Calculations on MnCrAs2 [Pmn21] with PBEsol+DMFT yield a long-time d-shell moment in the paramagnet (maximum over sites) of 1.740 μB and a largest equal-time local magnetic moment of any d shell of 2.497 μB.

With SevenNet-0 (machine-learned potential), we obtain for Ta3NaRb2Se9 [P-3m1] a formation energy of -0.72 eV atom⁻¹.

Calculations on SnNi5 [R32] (in the ferromagnetic phase) with AM05 yield a magnetic moment per atom of 0.00 μ_B/atom.

Calculations on infinite-layer SrCuO2 [P4/mmm] (at 4 GPa) with PBEsol+DMFT yield a long-time d-shell moment in the paramagnet (maximum over sites) of 0.170 μB, a largest equal-time local magnetic moment of any d shell of 0.757 μB and a QP mass enhancement of 1.649.

Calculations on WSiC2 [P63mc] with PET-OMAD-S (machine-learned potential) yield a GH of 76.64 GPa, a Young's modulus E in the Hill approximation of 206.6 GPa, an elastic stiffness constant C11 of 321.0 GPa, an elastic stiffness constant C12 of 141.4 GPa, an elastic stiffness constant C13 of 179.1 GPa and an elastic stiffness constant C33 of 424.7 GPa.

With DFT (r2SCAN), we obtain for GaCo2Ta [P4/mmm] a DOS near EF (about ±0.2 eV) of 0.385 states/eV per atom, a mean Fermi speed of 3.530 10⁵ m/s, a spin polarization P close to the Fermi level of 95.23 % and a largest local spin magnetic moment μ_spin of 1.150 μB.

Calculations on BClBrI [P21/m] ((010) plane strained biaxially by -0.5%) with r2SCAN+D3(BJ) yield an atomic volume of 32.4 Å³/atom.

With DFT (PBEsol), we obtain for VTiZrN3 [P3m1] ((0001) plane strained biaxially by +0.8%) a DOS near EF (about ±0.2 eV) of 0.522 states/eV per atom, a strain energy of 1.756 meV atom⁻¹ and a mean in-plane stress (negative in compression) of 3.751 GPa.

With DFT (r2SCAN), we obtain for Li5HF4 [R-3m] ((0001) plane strained biaxially by +3%) a directionally averaged hole effective mass (harmonic mean) of 1.684 m_0, a strain energy of 6.124 meV atom⁻¹ and a mean in-plane stress (negative in compression) of 4.684 GPa.

Calculations on C2H2N4O12 [P21/c] ((010) plane strained biaxially by -1.2%) with r2SCAN+D3(BJ) yield a maximum first-shell O–neighbour separation r_max of 1.472 angstrom and a strain along the (010) plane normal of 0.770 %.

Calculations on SnSc2 [P4/nmm] with PET-MAD-S 1.6 (machine-learned potential) yield an incompressibility of 68 GPa.

With r2SCAN+D3(BJ), we obtain for Hf2SSe3 [P3m1] a cell parameter a of 3.713 angstrom, a c-axis length of 12.23 angstrom, a calculated density of 7.115 g/cm³, a mean nearest-neighbour (NN) spacing of 2.620 angstrom, a smallest first-neighbour distance of sulfur of 2.542 angstrom and a maximum first-shell S–neighbour separation r_max of 2.542 angstrom.

With hybrid DFT (HSE06), we obtain for HfGeN2O [Cc] ((001) plane strained biaxially by -1.5%) a calculated band gap of 4.87 eV.

Calculations on InAlCuAgTe4 [I-4] with HSE03 yield a calculated minimum direct band gap of 0.831 eV.

With DFT (r2SCAN), we obtain for CrHf2 [C2/m] an atomic volume of 18.3 Å³/atom.

Calculations on C6H14O5 [C2] (under 6 GPa) with PET-OMat-S+D3(BJ) (machine-learned potential) (remark: without LO-TO splitting) yield a maximum zone-center phonon frequency (no LO-TO splitting) of 3079 cm⁻¹.

Calculations on ZrPbSi2O7 [C2] with vdW-DF (remark: doubtful: it includes the strain energy of another functional's geometry) yield a formation energy of -2.73 eV atom⁻¹.

With hybrid DFT (HSE06), we obtain for FeAcO6I [P312] a magnetic moment per atom of 0.44 μ_B/atom.

Calculations on SnMg2Se4 [Fd-3m] ((001) plane strained biaxially by +1.6%) with DFT (r2SCAN) yield a calculated density of 4.582 g/cm³, a mean nearest-neighbour (NN) spacing of 2.609 angstrom, a smallest first-neighbour distance of selenium of 2.579 angstrom, a maximum first-shell Se–neighbour separation r_max of 2.725 angstrom and a strain along the (001) plane normal of -1.971 %.

With revTPSS, we obtain for Sn2SiSSe5 [P3m1] (remark: doubtful: the gap is so narrow that the bands may be inverted) a directionally averaged hole effective mass (harmonic mean) of 0.536 m_0.

Calculations on La3Li2Sn2 [Immm] (-2.4% biaxial strain in the (001) plane) with DFT (r2SCAN) yield an atomic volume of 29.0 Å³/atom.

With BEEF-vdW, we obtain for LiP2VS6 [P2/c] (remark: not the ground state; doubtful: it includes the strain energy of another functional's geometry) a formation energy of -0.66 eV atom⁻¹.

Calculations on C12H12Br2Cl2CuN2 [P-1] ((001) plane strained biaxially by +1.5%) with DFT (LDA) yield a largest local spin magnetic moment μ_spin of 0.437 μB.

Calculations on CuLuBaTe3 [Cmcm] with DFT (r2SCAN) yield a calculated density of 6.819 g/cm³, a mean nearest-neighbour (NN) spacing of 2.845 angstrom, a cell parameter a of 4.400 angstrom, a unit cell dimension b of 14.90 angstrom, a c-axis length of 11.28 angstrom and an average distance from the Lu site to its 6 nearest neighbors of 3.030 angstrom.